Computed values

Pd at the fcc Cu Σ5 (310)[001] symmetric tilt GB, A = 0.81 nm² per solute | r2SCAN (remark: this method missed its lab check) | segregation energy from a substitutional site in bulk Cu (negative if bound) (most stable site): -0.47 eV
Ag at the coincidence interface of Cu(111) with Ti-terminated TiN(111), one solute atom per 0.66 nm², matched at 4:3 surface cells, rotated by 30°, TiN strained by -2.4% and -2.4% | PBEsol (remark: not checked against measurements; an idealized interface, with no sites tried inside the TiN) | segregation energy from a substitutional site in bulk Cu (negative if bound) (most stable site): -0.04 eV
Co at the coincidence interface of Cu(111) with O-terminated α-quartz SiO2(0001), one solute atom per 0.66 nm², matched at 4:1 surface cells, rotated by 0°, SiO2 strained by 2.8% and 2.8% | PBEsol (remark: not checked against measurements; an idealized interface, with no sites tried inside the SiO2) | segregation energy from a substitutional site in bulk Cu (negative if bound) (most stable site): -0.05 eV
Mn segregant at the N-terminated Cu(111)/WC-type TaN(0001) coincidence interface, substituting on the most open Cu site, one solute atom per 0.66 nm², matched at 4:3 surface cells, rotated by 30°, TaN strained by -0.6% and -0.6% | r2SCAN (remark: not checked against measurements; an idealized interface, with no sites tried inside the TaN) | segregation energy from a substitutional site in bulk Cu (negative if bound): 0.00 eV